DFT results

crystal; space group; case; theory; remark; result
Y₃MnAlS₇; P6₃; (123̄0) slab, outermost layer 2 S, subsurface S; r2SCAN meta-GGA; -; "filled surface states above valence top 0.72 eV; empty surface states below conduction bottom 0.12 eV; tensile surface stress averaged over directions -0.1 N/m"
LiBa₂Cu₃O₆; Fmmm; (001) slab, outermost layer a half-occupied layer of Ba, subsurface 2 O; r2SCAN meta-GGA; -; "filled surface states above valence top 0.13 eV; empty surface states below conduction bottom 0.20 eV; tensile surface stress averaged over directions -0.1 N/m"
ordered Ga₀.₅Al₁.₅O₃; R3̄; (101̄1) slab, outermost layer AlO, subsurface O and AlO; r2SCAN meta-GGA; -; "filled surface states above valence top 0.38 eV; empty surface states below conduction bottom 1.22 eV; tensile surface stress averaged over directions -0.4 N/m"
calcite-type scandium orthoborate; R3̄c; (011̄2) slab, outermost layer a half-occupied layer of O, subsurface a half-occupied layer of BO, a half-occupied layer of O and Sc; r2SCAN meta-GGA; -; "filled surface states above valence top 0.46 eV; tensile surface stress averaged over directions 0.9 N/m"
Sr(AsF₆)F; P1̄; (11̄0) slab, outermost layer F, subsurface F and F; r2SCAN meta-GGA; -; "filled surface states above valence top 0.79 eV; tensile surface stress averaged over directions 0.1 N/m"
BaZnO₂ (barium zinc oxide); Cmcm; (130) slab, outermost layer Zn, subsurface Ba; r2SCAN meta-GGA; -; "filled surface states above valence top 0.20 eV; empty surface states below conduction bottom 0.22 eV; tensile surface stress averaged over directions 0.9 N/m"
shimazakiite-4O (dicalcium diborate); -; (102) slab, outermost layer O (out of CaBO₂), subsurface Ca (out of CaO), BO, O (out of CaO), CaBO (out of CaBO₂) and CaO₂; r2SCAN meta-GGA; -; "filled surface states above valence top 0.29 eV; empty surface states below conduction bottom 0.61 eV; tensile surface stress averaged over directions 0.1 N/m"
Sr₂ZnTeO₆; C2/m; (001) slab, outermost layer a half-occupied layer of Zn, subsurface O; r2SCAN meta-GGA; -; "filled surface states above valence top 0.18 eV; tensile surface stress averaged over directions -1.0 N/m"
Ca₂MnTa₂O₈; C2/c; (110) slab, outermost layer CaO, subsurface O; r²SCAN+U; -; "filled surface states above valence top 0.12 eV; empty surface states below conduction bottom 0.38 eV; tensile surface stress averaged over directions 0.8 N/m"
Lu2Ge2O7; P41212; (101) surface, ending in O over O; r2SCAN meta-GGA; -; "filled surface states above valence top 1.03 eV; tensile surface stress averaged over directions 0.0 N/m"
LiGaO2; Pna21; (100) surface, ending in LiGaO2 over LiGaO2; r2SCAN meta-GGA; -; "filled surface states above valence top 1.24 eV; empty surface states below conduction bottom 0.18 eV; tensile surface stress averaged over directions -1.1 N/m"
Tb₃Cu₃Sb₄; I4̄3d; (110) slab, outermost layer a half-occupied layer of TbCu, subsurface Sb; r2SCAN meta-GGA; 4f levels left out; "filled surface states above valence top 0.40 eV; tensile surface stress averaged over directions 0.5 N/m"